Compound; System; Functional; Remark; Result
the second transition state in the aqueous cleavage of the Ge-Si bond of GeH2(SiH3)-SiH3 (a cluster model of SiGe) by water; "3 further explicit waters, in pure water, direct path with no adduct; at this point: 2 H transfers"; ωB97M-V/SMD//B3LYP-D4; -; "IAO net charge q(Ge) of the central atom 0.64 e; intrinsic atomic orbital (IAO) charge of the departing silicon -0.10 e"
intermediate in the aqueous cleavage of the Ge-F bond of [GeF5-F]²⁻ by water; "3 further explicit waters, in pure water, dissociative path; at this point: with the bond broken and nothing in its place"; ωB97M-V/SMD//B3LYP-D4; continuum solvation is poor at so high a charge; "IAO net charge q(Ge) of the central atom 1.97 e; intrinsic atomic orbital (IAO) charge of the departing fluorine -0.71 e"
second intermediate in the aqueous oxidation of the Ge-Sn bond of GeF3-SnH3 (a cluster model of GeSn) by peracetic acid; "3 further explicit waters, etchant at 1 mol/L, multistep oxidation; at this point: with the bond broken and nothing in its place"; ωB97M-V/SMD//B3LYP-D4; -; "IAO net charge q(Ge) of the central atom 1.00 e; intrinsic atomic orbital (IAO) charge of the departing tin 1.05 e"
intermediate in the aqueous cleavage of the Ge-F bond of [GeF5-F]²⁻ by water (helped by HF); "3 further explicit waters, etchant at 1 mol/L, dissociative path; at this point: with the bond broken and nothing in its place"; ωB97M-V/SMD//B3LYP-D4; continuum solvation is poor at so high a charge; "IAO net charge q(Ge) of the central atom 1.98 e; intrinsic atomic orbital (IAO) charge of the departing fluorine -0.61 e"